First-principles data

We ran PET-OMat-S (machine-learned potential) on the Te_i^{×} defect in 2H-WTe2 (tellurium-rich, 24 atoms/cell) (remark: doubtful: it includes the strain energy of another functional's geometry) and found that its defect formation energy is 4.08 eV.
We ran RPBE on the In_Al^{×} defect in InAlP2 in P-4m2 (32-site supercell, all Δμ = 0 relative to the elemental phases) (remark: doubtful: it includes the strain energy of another functional's geometry) and found that its defect formation energy is 1.13 eV.
When the Al_As^{×} defect (next to 4 Al) in GaAl3As4 in Amm2 (32-site supercell, all Δμ = 0 relative to the elemental phases) is calculated with GGA-PBEsol, the defect formation energy is 3.66 eV.
When a neutral Ta vacancy (site 1 of 2) in Ta2NbWC4 in P3m1 (32-atom cell, from the pure elements) is calculated with GGA-PBEsol, the defect formation energy is 5.35 eV.